Computed values

r²SCAN+U run on Ca3Co2O6 (C2/c) finished: C11 = 209 GPa, C12 = 73.9 GPa, C13 = 90.2 GPa, C22 = 216 GPa, C23 = 53.9 GPa, C33 = 266 GPa
r²SCAN run on Ca3LaRh (C2/m) finished: C46 = -0.2 GPa
r²SCAN+U run on Ag2CrF6 (P-1) finished: C11 = 53.9 GPa, C12 = 34.5 GPa, C13 = 33.5 GPa, C22 = 51.6 GPa, C23 = 36.7 GPa, C33 = 84.0 GPa
r²SCAN+rVV10 run on C17H20O (Cc) finished: C11 = 24.1 GPa, C12 = 10.0 GPa, C13 = 5.5 GPa, C22 = 15.4 GPa, C23 = 8.3 GPa, C33 = 14.5 GPa